According to r2SCAN with half a core hole, an O atom (neighbours Ga at 1.87 Å (which has 4 O), Ga at 1.92 Å (4 O), Ga at 1.92 Å (4 O); 2.08 Å from the defect) at an O vacancy (charge +2; the missing O was bonded to 4 Ga; nearest metals Ga at 2.0 Å, Ga at 2.1 Å, Ga at 2.3 Å, Ga at 2.4 Å and Ga at 3.6 Å) in amorphous Ga-Zn mixed oxide with a molar Ga-to-Zn ratio of 5:1 (1 eV smearing, energy calibration from the experimental ZnO peak position) (remark: such values missed their lab check; a learned potential made the glass) has an O K-edge onset energy (σ = 0.25 Mb) of 533.14 eV, a centroid energy of the O K-edge absorption spectrum between 528 and 548 eV of 538.97 eV, an energy of the 1st of 2 peaks in the oxygen K-edge X-ray absorption spectrum of 535.6 eV and an energy of the 2nd of 2 peaks in the O K-edge XANES of 538.5 eV.
At the LAK with a full core hole on r2SCAN geometries level, an O atom (neighbours In at 2.04 Å (which has 5 O), In at 2.07 Å (4 O), In at 2.25 Å (4 O); 3.54 Å from the defect) at an O vacancy (charge 0; the missing O was bonded to 2 In and 1 Ga; nearest metals In at 1.8 Å, In at 2.3 Å, Ga at 2.6 Å, Ga at 3.0 Å and Ga at 3.3 Å) in a-InGaZnO (In:Ga:Zn = 3:2:1) (1 eV smearing, energy calibration from the experimental ZnO peak position) (remark: such values missed their lab check; a learned potential made the glass; it may ionize in a larger cell) shows an O K-edge onset energy (σ = 0.25 Mb) of 530.40 eV, a centroid energy of the O K-edge absorption spectrum between 528 and 548 eV of 538.11 eV, an energy of the 1st of 4 peaks in the oxygen K-edge X-ray absorption spectrum of 531.9 eV, an energy of the 2nd of 4 peaks in the O K-edge XANES of 536.8 eV, a position of the 3rd of 4 oxygen K-edge X-ray absorption peaks of 544.1 eV and an O K-edge NEXAFS peak position (4th of 4) of 546.7 eV.
At the r2SCAN with half a core hole level, an O atom (neighbours Zn at 1.92 Å (which has 4 O), Zn at 1.94 Å (4 O), Zn at 1.97 Å (5 O), Zn at 1.98 Å (4 O)) in amorphous In-Ga-Zn oxide (In:Ga:Zn = 2:1:3) (defect-free, quenched sample 7, 1 eV broadening, energy scale calibrated to ZnO's measured peak) (remark: such values missed their lab check; a learned potential made the glass) shows an O K-edge onset energy (σ = 0.25 Mb) of 531.87 eV, a centroid energy of the O K-edge absorption spectrum between 528 and 548 eV of 539.32 eV, an energy of the 1st of 3 peaks in the oxygen K-edge X-ray absorption spectrum of 534.1 eV, an energy of the 2nd of 3 peaks in the O K-edge XANES of 537.7 eV and a position of the 3rd of 3 oxygen K-edge X-ray absorption peaks of 539.9 eV.
At the LAK with a full core hole on r2SCAN geometries level, an O atom (neighbours Ga at 1.83 Å (which has 5 O), Zn at 1.92 Å (4 O), Zn at 1.93 Å (3 O); 2.93 Å from the defect) at an O vacancy (charge 0; the missing O was bonded to 1 Ga and 3 Zn; nearest metals Zn at 1.4 Å, Zn at 1.8 Å, Zn at 1.8 Å, Ga at 3.2 Å and Zn at 3.2 Å) in amorphous Ga-Zn mixed oxide with a molar Ga-to-Zn ratio of 1:2 (1 eV smearing, energy calibration from the experimental ZnO peak position) (remark: such values missed their lab check; a learned potential made the glass; includes a lasting rearrangement of the glass) shows an O K-edge onset energy (σ = 0.25 Mb) of 532.43 eV, a centroid energy of the O K-edge absorption spectrum between 528 and 548 eV of 538.37 eV, an energy of the 1st of 2 peaks in the oxygen K-edge X-ray absorption spectrum of 535.2 eV and an energy of the 2nd of 2 peaks in the O K-edge XANES of 544.5 eV.
At the r2SCAN with half a core hole level, an O atom (neighbours Ga at 1.84 Å (which has 4 O), Ga at 1.86 Å (4 O), Zn at 2.02 Å (4 O)) in amorphous Ga-Zn oxide (Ga:Zn = 1:1) (defect-free, quenched sample 2, 1 eV broadening, energy scale calibrated to ZnO's measured peak) (remark: such values missed their lab check; a learned potential made the glass) shows an O K-edge onset energy (σ = 0.25 Mb) of 532.74 eV, a centroid energy of the O K-edge absorption spectrum between 528 and 548 eV of 538.95 eV, an energy of the 1st of 3 peaks in the oxygen K-edge X-ray absorption spectrum of 536.6 eV, an energy of the 2nd of 3 peaks in the O K-edge XANES of 538.6 eV and a position of the 3rd of 3 oxygen K-edge X-ray absorption peaks of 545.6 eV.
At the r2SCAN with half a core hole level, an O atom (neighbours Ga at 1.83 Å (which has 5 O), Ga at 1.92 Å (5 O), In at 2.27 Å (6 O), In at 2.50 Å (6 O)) in amorphous In-Ga-Zn oxide (In:Ga:Zn = 1:2:1) (defect-free, quenched sample 7, 1 eV broadening, energy scale calibrated to ZnO's measured peak) (remark: such values missed their lab check; a learned potential made the glass) shows an O K-edge onset energy (σ = 0.25 Mb) of 532.12 eV, a centroid energy of the O K-edge absorption spectrum between 528 and 548 eV of 539.12 eV, an energy of the 1st of 4 peaks in the oxygen K-edge X-ray absorption spectrum of 534.2 eV, an energy of the 2nd of 4 peaks in the O K-edge XANES of 536.6 eV, a position of the 3rd of 4 oxygen K-edge X-ray absorption peaks of 539.0 eV and an O K-edge NEXAFS peak position (4th of 4) of 541.2 eV.
According to r2SCAN with half a core hole, an O atom (neighbours Zn at 1.95 Å (which has 4 O), In at 2.02 Å (5 O), In at 2.04 Å (4 O); 2.39 Å from the defect) at an O vacancy (charge +2; the missing O was bonded to 3 In and 1 Zn; nearest metals In at 2.3 Å, Zn at 2.5 Å, In at 2.7 Å, In at 3.2 Å and In at 3.3 Å) in amorphous In-Zn mixed oxide with a molar In-to-Zn ratio of 1:2 (1 eV smearing, energy calibration from the experimental ZnO peak position) (remark: such values missed their lab check; a learned potential made the glass) has an O K-edge onset energy (σ = 0.25 Mb) of 531.15 eV, a centroid energy of the O K-edge absorption spectrum between 528 and 548 eV of 538.47 eV, an energy of the 1st of 2 peaks in the oxygen K-edge X-ray absorption spectrum of 533.5 eV and an energy of the 2nd of 2 peaks in the O K-edge XANES of 536.3 eV.
According to r2SCAN with half a core hole, an O atom (neighbours In at 2.06 Å (which has 6 O), In at 2.08 Å (4 O), In at 2.16 Å (5 O)) in a-InGaZnO (In:Ga:Zn = 2:1:2) (quenched structure 7, no defects, broadening of 1 eV, energy axis shifted so the ZnO peak matches experiment) (remark: such values missed their lab check; a learned potential made the glass) has an O K-edge onset energy (σ = 0.25 Mb) of 531.13 eV, a centroid energy of the O K-edge absorption spectrum between 528 and 548 eV of 538.32 eV, an energy of the 1st of 3 peaks in the oxygen K-edge X-ray absorption spectrum of 533.0 eV, an energy of the 2nd of 3 peaks in the O K-edge XANES of 535.8 eV and a position of the 3rd of 3 oxygen K-edge X-ray absorption peaks of 538.4 eV.
According to r2SCAN with half a core hole, an O atom (neighbours Zn at 1.83 Å (which has 3 O), In at 2.15 Å (6 O), In at 2.20 Å (6 O)) in low-density amorphous InGaZnO<sub>4</sub> (4.75 g/cm³) (quenched structure 8, no defects, broadening of 1 eV, energy axis shifted so the ZnO peak matches experiment) (remark: such values missed their lab check; a learned potential made the glass) has an O K-edge onset energy (σ = 0.25 Mb) of 530.54 eV, a centroid energy of the O K-edge absorption spectrum between 528 and 548 eV of 538.32 eV, an energy of the 1st of 4 peaks in the oxygen K-edge X-ray absorption spectrum of 533.1 eV, an energy of the 2nd of 4 peaks in the O K-edge XANES of 537.5 eV, a position of the 3rd of 4 oxygen K-edge X-ray absorption peaks of 540.7 eV and an O K-edge NEXAFS peak position (4th of 4) of 546.5 eV.
At the r2SCAN with a full core hole level, an O atom (neighbours Ga at 1.81 Å (which has 4 O), Zn at 1.89 Å (4 O), In at 2.17 Å (5 O)) in a-InGaZnO (In:Ga:Zn = 1:3:2) (quenched structure 7, no defects, broadening of 1 eV, energy axis shifted so the ZnO peak matches experiment) (remark: such values missed their lab check; a learned potential made the glass) shows an O K-edge onset energy (σ = 0.25 Mb) of 531.79 eV, a centroid energy of the O K-edge absorption spectrum between 528 and 548 eV of 538.45 eV, an energy of the 1st of 2 peaks in the oxygen K-edge X-ray absorption spectrum of 533.3 eV and an energy of the 2nd of 2 peaks in the O K-edge XANES of 537.4 eV.
At the r2SCAN with a full core hole level, an O atom (neighbours Ga at 1.88 Å (which has 4 O), Ga at 1.88 Å (4 O), Ga at 1.94 Å (4 O)) in amorphous In-Ga mixed oxide with a molar In-to-Ga ratio of 1:5 (quenched structure 5, no defects, broadening of 1 eV, energy axis shifted so the ZnO peak matches experiment) (remark: such values missed their lab check; a learned potential made the glass) shows an O K-edge onset energy (σ = 0.25 Mb) of 532.94 eV, a centroid energy of the O K-edge absorption spectrum between 528 and 548 eV of 538.90 eV, an energy of the 1st of 3 peaks in the oxygen K-edge X-ray absorption spectrum of 534.7 eV, an energy of the 2nd of 3 peaks in the O K-edge XANES of 538.2 eV and a position of the 3rd of 3 oxygen K-edge X-ray absorption peaks of 542.4 eV.
According to LAK with a full core hole on r2SCAN geometries, an O atom (neighbours In at 2.05 Å (which has 5 O), In at 2.06 Å (5 O), In at 2.14 Å (5 O)) in amorphous In-Zn oxide (In:Zn = 5:1) (defect-free, quenched sample 2, 1 eV broadening, energy scale calibrated to ZnO's measured peak) (remark: such values missed their lab check; a learned potential made the glass) has an O K-edge onset energy (σ = 0.25 Mb) of 531.21 eV, a centroid energy of the O K-edge absorption spectrum between 528 and 548 eV of 538.28 eV, an energy of the 1st of 4 peaks in the oxygen K-edge X-ray absorption spectrum of 533.0 eV, an energy of the 2nd of 4 peaks in the O K-edge XANES of 536.3 eV, a position of the 3rd of 4 oxygen K-edge X-ray absorption peaks of 541.4 eV and an O K-edge NEXAFS peak position (4th of 4) of 543.7 eV.
According to r2SCAN with a full core hole, an O atom (neighbours Zn at 1.98 Å (which has 4 O), In at 2.11 Å (6 O), In at 2.18 Å (6 O), In at 2.19 Å (5 O); 2.28 Å from the defect) at an O vacancy (charge +2; the missing O was bonded to 3 In and 1 Zn; nearest metals In at 2.2 Å, In at 2.4 Å, In at 2.4 Å, Zn at 2.9 Å and Ga at 3.5 Å) in a-InGaZnO (In:Ga:Zn = 2:1:1) (1 eV smearing, energy calibration from the experimental ZnO peak position) (remark: such values missed their lab check; a learned potential made the glass; includes a lasting rearrangement of the glass) has an O K-edge onset energy (σ = 0.25 Mb) of 532.00 eV, a centroid energy of the O K-edge absorption spectrum between 528 and 548 eV of 538.31 eV, an energy of the 1st of 2 peaks in the oxygen K-edge X-ray absorption spectrum of 533.8 eV and an energy of the 2nd of 2 peaks in the O K-edge XANES of 539.0 eV.
According to r2SCAN with half a core hole, the O atom (of those within 4 Å) whose 1s level changes most at an O vacancy (charge +2) in a-InGaZnO (In:Ga:Zn = 1:1:2) (remark: such values missed their lab check; a learned potential made the glass; some sites aren't minima in HSE06; most sites include a lasting rearrangement of the glass) has a mean O K-edge onset energy of the 3 sites coordinated by 2 In and 2 Zn (at a cross section of 0.25 Mb, 1 eV broadening, aligned to the experimental ZnO peak) of 531.54 eV, an O K-edge XAS onset energy averaged over the 3 sites coordinated by 1 In, 1 Ga and 1 Zn (at a cross section of 0.25 Mb, broadened by 1 eV, aligned to the experimental ZnO peak) of 531.48 eV, an O K-edge XAS onset energy averaged over the 5 sites coordinated by 1 In, 1 Ga and 2 Zn (at a cross section of 0.25 Mb, broadened by 1 eV, aligned to the experimental ZnO peak) of 531.81 eV, a mean O K-edge centroid energy for 35 sites (528–548 eV window, 1 eV broadening, calibrated against the experimental ZnO peak) of 538.72 eV, a lowest of 35 site-resolved oxygen K-edge absorption centroids (taken from 528 to 548 eV, spectra broadened by 1 eV and calibrated to the experimental ZnO peak) of 538.17 eV and a highest O K-edge XAS centroid among 35 sites (528–548 eV window, 1 eV broadening, aligned to the experimental peak of ZnO) of 539.37 eV.
According to r2SCAN with half a core hole, an O atom (neighbours Zn at 1.88 Å (which has 4 O), Zn at 1.91 Å (4 O), Zn at 1.95 Å (5 O); 2.32 Å from the defect) at an O vacancy (charge 0; the missing O was bonded to 2 Ga and 2 Zn; nearest metals Ga at 1.4 Å, Ga at 1.6 Å, Zn at 2.1 Å, Zn at 2.6 Å and Ga at 3.4 Å) in amorphous Ga-Zn mixed oxide with a molar Ga-to-Zn ratio of 2:1 (1 eV smearing, energy calibration from the experimental ZnO peak position) (remark: such values missed their lab check; a learned potential made the glass) has an O K-edge onset energy (σ = 0.25 Mb) of 531.16 eV, a centroid energy of the O K-edge absorption spectrum between 528 and 548 eV of 538.95 eV, an energy of the 1st of 4 peaks in the oxygen K-edge X-ray absorption spectrum of 535.2 eV, an energy of the 2nd of 4 peaks in the O K-edge XANES of 539.9 eV, a position of the 3rd of 4 oxygen K-edge X-ray absorption peaks of 541.7 eV and an O K-edge NEXAFS peak position (4th of 4) of 545.3 eV.
At the LAK with a full core hole on r2SCAN geometries level, an O atom (neighbours Zn at 1.92 Å (which has 4 O), Zn at 1.92 Å (4 O), Zn at 1.96 Å (4 O), In at 2.15 Å (6 O); 2.64 Å from the defect) at an O vacancy (charge +2; the missing O was bonded to 1 Ga and 2 Zn; nearest metals Zn at 2.3 Å, Zn at 2.4 Å, Ga at 2.5 Å, Zn at 2.9 Å and Ga at 3.0 Å) in a-InGaZnO (In:Ga:Zn = 1:3:6) (1 eV smearing, energy calibration from the experimental ZnO peak position) (remark: such values missed their lab check; a learned potential made the glass) shows an O K-edge onset energy (σ = 0.25 Mb) of 532.03 eV, a centroid energy of the O K-edge absorption spectrum between 528 and 548 eV of 538.62 eV, an energy of the 1st of 3 peaks in the oxygen K-edge X-ray absorption spectrum of 533.2 eV, an energy of the 2nd of 3 peaks in the O K-edge XANES of 536.3 eV and a position of the 3rd of 3 oxygen K-edge X-ray absorption peaks of 539.2 eV.
At the r2SCAN with a full core hole level, an O atom (neighbours Ga at 1.85 Å (which has 5 O), Zn at 1.89 Å (4 O), Ga at 1.89 Å (4 O)) in amorphous In-Ga-Zn oxide (In:Ga:Zn = 4:2:3) (defect-free, quenched sample 6, 1 eV broadening, energy scale calibrated to ZnO's measured peak) (remark: such values missed their lab check; a learned potential made the glass) shows an O K-edge onset energy (σ = 0.25 Mb) of 532.64 eV, a centroid energy of the O K-edge absorption spectrum between 528 and 548 eV of 538.69 eV, an energy of the 1st of 2 peaks in the oxygen K-edge X-ray absorption spectrum of 535.1 eV and an energy of the 2nd of 2 peaks in the O K-edge XANES of 538.2 eV.
At the r2SCAN with a full core hole level, an O atom (neighbours Ga at 1.76 Å (which has 4 O), Ga at 1.83 Å (5 O)) in glassy Ga<sub>2</sub>O<sub>3</sub> (quenched structure 5, no defects, broadening of 1 eV, energy axis shifted so the ZnO peak matches experiment) (remark: such values missed their lab check; a learned potential made the glass) shows an O K-edge onset energy (σ = 0.25 Mb) of 531.04 eV, a centroid energy of the O K-edge absorption spectrum between 528 and 548 eV of 538.32 eV, an energy of the 1st of 5 peaks in the oxygen K-edge X-ray absorption spectrum of 534.6 eV, an energy of the 2nd of 5 peaks in the O K-edge XANES of 538.2 eV, a position of the 3rd of 5 oxygen K-edge X-ray absorption peaks of 540.1 eV and an O K-edge NEXAFS peak position (4th of 5) of 542.3 eV.
According to r2SCAN with a full core hole, an O atom (neighbours In at 2.10 Å (which has 4 O), In at 2.17 Å (4 O), In at 2.18 Å (6 O), In at 2.25 Å (7 O); 2.7 Å from the defect) at an O vacancy (charge 0; the missing O was bonded to 4 In; nearest metals In at 1.7 Å, In at 2.2 Å, In at 2.4 Å, In at 2.8 Å and In at 3.3 Å) in amorphous In-Ga mixed oxide with a molar In-to-Ga ratio of 3:1 (1 eV smearing, energy calibration from the experimental ZnO peak position) (remark: such values missed their lab check; a learned potential made the glass; it may ionize in a larger cell) has an O K-edge onset energy (σ = 0.25 Mb) of 531.17 eV, a centroid energy of the O K-edge absorption spectrum between 528 and 548 eV of 538.34 eV, an energy of the 1st of 3 peaks in the oxygen K-edge X-ray absorption spectrum of 533.6 eV, an energy of the 2nd of 3 peaks in the O K-edge XANES of 538.1 eV and a position of the 3rd of 3 oxygen K-edge X-ray absorption peaks of 542.0 eV.
At the LAK with a full core hole on r2SCAN geometries level, an O atom (neighbours Ga at 1.85 Å (which has 5 O), Ga at 1.95 Å (6 O), In at 2.16 Å (5 O)) in a-InGaZnO (In:Ga:Zn = 3:1:1) (quenched structure 8, no defects, broadening of 1 eV, energy axis shifted so the ZnO peak matches experiment) (remark: such values missed their lab check; a learned potential made the glass) shows an O K-edge onset energy (σ = 0.25 Mb) of 532.01 eV, a centroid energy of the O K-edge absorption spectrum between 528 and 548 eV of 538.64 eV, an energy of the 1st of 4 peaks in the oxygen K-edge X-ray absorption spectrum of 534.2 eV, an energy of the 2nd of 4 peaks in the O K-edge XANES of 536.5 eV, a position of the 3rd of 4 oxygen K-edge X-ray absorption peaks of 539.7 eV and an O K-edge NEXAFS peak position (4th of 4) of 541.7 eV.
According to LAK with a full core hole on r2SCAN geometries, an O atom (neighbours Ga at 1.83 Å (which has 4 O), Zn at 1.89 Å (5 O), In at 2.16 Å (5 O); 2.97 Å from the defect) at an O vacancy (charge 0; the missing O was bonded to 2 In and 1 Ga; nearest metals Ga at 1.5 Å, In at 2.4 Å, In at 2.5 Å, Zn at 2.9 Å and Ga at 2.9 Å) in a-InGaZnO (In:Ga:Zn = 2:3:1) (1 eV smearing, energy calibration from the experimental ZnO peak position) (remark: such values missed their lab check; a learned potential made the glass) has an O K-edge onset energy (σ = 0.25 Mb) of 531.91 eV, a centroid energy of the O K-edge absorption spectrum between 528 and 548 eV of 538.36 eV, an energy of the 1st of 4 peaks in the oxygen K-edge X-ray absorption spectrum of 533.9 eV, an energy of the 2nd of 4 peaks in the O K-edge XANES of 535.6 eV, a position of the 3rd of 4 oxygen K-edge X-ray absorption peaks of 537.8 eV and an O K-edge NEXAFS peak position (4th of 4) of 540.3 eV.
At the LAK with a full core hole on r2SCAN geometries level, an O atom (neighbours Ga at 1.87 Å (which has 4 O), Ga at 1.91 Å (6 O), In at 2.02 Å (4 O)) in a-InGaZnO (In:Ga:Zn = 1:4:1) (quenched structure 6, no defects, broadening of 1 eV, energy axis shifted so the ZnO peak matches experiment) (remark: such values missed their lab check; a learned potential made the glass) shows an O K-edge onset energy (σ = 0.25 Mb) of 531.57 eV, a centroid energy of the O K-edge absorption spectrum between 528 and 548 eV of 539.01 eV, an energy of the 1st of 4 peaks in the oxygen K-edge X-ray absorption spectrum of 535.2 eV, an energy of the 2nd of 4 peaks in the O K-edge XANES of 538.0 eV, a position of the 3rd of 4 oxygen K-edge X-ray absorption peaks of 541.5 eV and an O K-edge NEXAFS peak position (4th of 4) of 543.5 eV.
At the r2SCAN with half a core hole level, an O atom (neighbours Zn at 2.04 Å (which has 5 O), In at 2.10 Å (5 O), In at 2.18 Å (5 O), In at 2.28 Å (5 O); 2.36 Å from the defect) at an O vacancy (charge +2; the missing O was bonded to 4 In; nearest metals In at 2.3 Å, In at 2.4 Å, In at 2.5 Å, In at 2.6 Å and Ga at 3.5 Å) in a-InGaZnO (In:Ga:Zn = 3:1:2) (1 eV smearing, energy calibration from the experimental ZnO peak position) (remark: such values missed their lab check; a learned potential made the glass) shows an O K-edge onset energy (σ = 0.25 Mb) of 531.22 eV, a centroid energy of the O K-edge absorption spectrum between 528 and 548 eV of 538.52 eV, an energy of the 1st of 5 peaks in the oxygen K-edge X-ray absorption spectrum of 532.8 eV, an energy of the 2nd of 5 peaks in the O K-edge XANES of 535.8 eV, a position of the 3rd of 5 oxygen K-edge X-ray absorption peaks of 538.7 eV and an O K-edge NEXAFS peak position (4th of 5) of 542.1 eV.
According to LAK with a full core hole on r2SCAN geometries, an O atom (of a hydroxyl; neighbours Zn at 2.07 Å (which has 4 O), Zn at 2.07 Å (4 O), Zn at 2.07 Å (4 O); H at 0.987 Å; 0.99 Å from the defect) at interstitial H (charge +1; as a hydroxyl; nearest metals Zn at 2.3 Å, Zn at 2.3 Å, Zn at 2.6 Å, Zn at 2.9 Å and In at 3.0 Å) in amorphous In-Zn mixed oxide with a molar In-to-Zn ratio of 1:1 (1 eV smearing, energy calibration from the experimental ZnO peak position) (remark: such values missed their lab check; a learned potential made the glass) has an O K-edge onset energy (σ = 0.25 Mb) of 533.73 eV, a centroid energy of the O K-edge absorption spectrum between 528 and 548 eV of 539.35 eV, an energy of the 1st of 2 peaks in the oxygen K-edge X-ray absorption spectrum of 538.0 eV and an energy of the 2nd of 2 peaks in the O K-edge XANES of 544.2 eV.